Calculated properties

When Zr2PdGa2 (P4/mbm) is calculated with r2SCAN, the electrons per atom (filled shells, Zr 4d) is 3.0, the band centre from the Fermi level (filled shells, Zr 4d) is -1.90 eV, the electrons per atom (filled shells, Pd 4d) is 9.1, the band centre from the Fermi level (filled shells, Pd 4d) is -3.43 eV, the electrons per atom (filled shells, Ga 4s) is 1.1 and the band centre from the Fermi level (filled shells, Ga 4s) is -6.89 eV.
We ran r2SCAN on hexagonal Y$_{3}$Mg$_{3}$PdCuGa (P$\bar{6}$, No. 174) and found that its electrons per atom (filled shells, Y 4d) is 2.2, its band centre from the Fermi level (filled shells, Y 4d) is -1.73 eV, its electrons per atom (filled shells, Pd 4d) is 9.3, its band centre from the Fermi level (filled shells, Pd 4d) is -3.46 eV, its electrons per atom (filled shells, Cu 3d) is 9.8 and its band centre from the Fermi level (filled shells, Cu 3d) is -3.10 eV.
We ran r2SCAN on hexagonal Nb$_{4}$C$_{3}$S (P6$_{3}$/mmc, No. 194) and found that its field gradient Vzz (S) is 4.48 ×10²¹ V/m², its field gradient's asymmetry (S) is 0.00, its quadrupole coupling size (S) is 7.52 MHz and its highest NQR line (S) is 3.76 MHz.
We ran r²SCAN+rVV10 on orthorhombic Rb$_{2}$AgPbBr$_{5}$ (Cmc2$_{1}$, No. 36) and found that its electrons per atom (filled shells, Pb 6p) is 1.4, its electrons per atom (filled shells, Br 4p) is 5.6 and its band centre from the valence band top (filled shells, Br 4p) is -1.93 eV.